Compound	Symmetry	Method	Density [g cm⁻³]	E_compound − E_competing phases [meV per atom]	Cohesive energy E_c [eV per atom]
Ba6SnNb4O18	R-3m	r²SCAN	6.39	-5	6.27